{"compound": "Re diffusion along the Σ9 (114)[1-10] symmetric tilt grain boundary in bcc Mo", "method": "r²SCAN", "remark": "this method missed its lab check", "diffusion barrier of the Re interstitial or interstitialcy along [1-10] [eV]": 1.05, "diffusion barrier of the Re interstitial or interstitialcy along [22-1] [eV]": 1.23}